| Crystal | Space group | Functional | Result |
|---|---|---|---|
| monoclinic Rb6Au2BrCl3 | C2/m | r2SCAN+rVV10 | Rb–Cl nearest-neighbor distance 3.27 Å; Rb–Au nearest-neighbor distance 3.40 Å; Rb–Br nearest-neighbor distance 3.40 Å |
| orthorhombic Na2GeOSe2 | Cmc2_1 | DFT (r2SCAN) | Ge–O nearest-neighbor distance 1.83 Å; Ge–Se nearest-neighbor distance 2.29 Å; Na–O nearest-neighbor distance 2.49 Å |
| hexagonal Zr6FeGe2 | P-62m | DFT (r2SCAN) | Zr–Fe nearest-neighbor distance 2.62 Å; Zr–Ge nearest-neighbor distance 2.87 Å |
| trigonal MnSnVCl6 | P-31c | r2SCAN+U+rVV10 | V–Cl nearest-neighbor distance 2.49 Å; Mn–Cl nearest-neighbor distance 2.53 Å; Sn–Cl nearest-neighbor distance 2.84 Å |
| monoclinic TiPt2Zn2 | C2/m | DFT (r2SCAN) | NN Zn–Zn separation 2.56 Å; Ti–Pt nearest-neighbor distance 2.65 Å |
| orthorhombic Am3O4Br | Cmcm | DFT (r2SCAN) | Am–O nearest-neighbor distance 2.23 Å; Am–Br nearest-neighbor distance 3.20 Å |
| monoclinic CaPd3In6 | P2_1/m | DFT (r2SCAN) | Pd–In nearest-neighbor distance 2.66 Å; Ca–Pd nearest-neighbor distance 3.17 Å |
| hexagonal YAgZn | P6_3/mmc | DFT (r2SCAN) | Ag–Zn nearest-neighbor distance 2.63 Å; Y–Ag nearest-neighbor distance 3.16 Å |
| tetragonal Ni6AgAl | P4/mmm | DFT (r2SCAN) | Ni–Al nearest-neighbor distance 2.48 Å; NN Ni–Ni separation 2.48 Å; Ni–Ag nearest-neighbor distance 2.54 Å |
| C5H6N2O4 | C2/c | r2SCAN+rVV10 | C–H nearest-neighbor distance 1.08 Å; O–N nearest-neighbor distance 1.22 Å; NN C–C separation 1.47 Å |
| MnP4O11 | P-1 | r2SCAN+U | P–O nearest-neighbor distance 1.46 Å; Mn–O nearest-neighbor distance 2.12 Å |
| trigonal Cs3CaNp2O9 | P-3m1 | DFT (r2SCAN) | Np–O nearest-neighbor distance 1.97 Å; Ca–O nearest-neighbor distance 2.46 Å; Cs–O nearest-neighbor distance 3.08 Å |
| trigonal BaCaPd2Ga2 | P-3m1 | DFT (r2SCAN) | Pd–Ga nearest-neighbor distance 2.57 Å; Ca–Pd nearest-neighbor distance 3.09 Å; Ba–Ga nearest-neighbor distance 3.54 Å |
| monoclinic K3BSe3 | C2/c | r2SCAN+rVV10 | B–Se nearest-neighbor distance 1.98 Å; K–Se nearest-neighbor distance 3.19 Å |
| Nb2Pd3Pt4 | C2/m | DFT (r2SCAN) | Pd–Pt nearest-neighbor distance 2.74 Å; Nb–Pd nearest-neighbor distance 2.75 Å; NN Pt–Pt separation 2.77 Å |
| tetragonal HfNi9Si2 | P4/mmm | DFT (r2SCAN) | Ni–Si nearest-neighbor distance 2.42 Å; NN Ni–Ni separation 2.44 Å; Hf–Ni nearest-neighbor distance 2.52 Å |